DFT results

| compound | symmetry | system | method | remark | result |
|---|---|---|---|---|---|
| BaAg2VS4 | I222 | - | r²SCAN | - | lowest q = 0 optical phonon frequency ν_opt (minus sign if imaginary) 33.07 cm^-1 |
| Hf2 N2 S1 | Immm | under uniaxial strain of -3.6% in the [010] direction | LDA | - | energy relative to the unstrained structure 16.52 meV atom⁻¹; uniaxial normal stress (compression negative) -8.951 GPa |
| Ba1 Ni1 Sn3 | I4mm | ε_biax = -2% in the (001) plane | PBEsol | - | lowest q = 0 optical phonon frequency ν_opt (minus sign if imaginary) 77.54 cm^-1 |
| Al3 Pd1 Zr2 | R-3m | - | MS1 | doubtful: it includes the strain energy of another functional's geometry | formation energy -0.76 eV atom⁻¹ |
| Ga4 Hg1 P4 Te1 | R3m | - | PET-MAD-S 1.6 (machine-learned potential) | - | bulk elastic modulus 69 GPa |
| Ag1 Pt1 Sc1 Zn1 | F-43m | - | r²SCAN | - | calculated density 10.38 g/cm³; avg. NN distance rNN 2.780 Å; unit cell dimension a 6.420 Å; average of the 8 shortest interatomic distances from the Ag site 2.780 Å |
| Ga2GeSe | I-42d | at 6 GPa | r²SCAN | - | atomic volume 21.9 Å^3/atom |
| Pt1 Rh1 W1 | I4mm | - | MACE-MPA-0 (machine-learned potential) | - | atomic volume 15.4 Å^3/atom |
| Cd1 Pd1 Sc1 Zn1 | F-43m | - | HSE06 | - | calculated E_gap 0.00 eV |
| C1 F2 Y2 | P-3m1 | - | HSE06 | - | calculated E_gap 1.97 eV |
| Ge1 Si6 Sn1 | Pmm2 | - | LDA | doubtful: the gap is so narrow that the bands may be crossed or inverted | calculated E_gap 0.12 eV |
| Pd2AuSn2 | P3m1 | - | r²SCAN | - | ρ0λ along c 23.00 10⁻¹⁶ Ω m² |
| Hf1 N4 Ta1 V2 | Pmm2 | using the TaNbV2N4 cell parameters | HSE12s | - | calculated E_gap 0.00 eV |
| S1 Se5 Zn6 | P3m1 | - | LDA | doubtful: it includes the strain energy of another functional's geometry | formation energy -0.69 eV atom⁻¹ |
| Ag1 Au1 La4 Mg6 | Fmm2 | - | HSE06 | - | formation energy -0.24 eV atom⁻¹ |
| LiSn2Cl5 | P1 | - | LDA | - | calculated lowest direct band-gap energy E_dir 2.555 eV |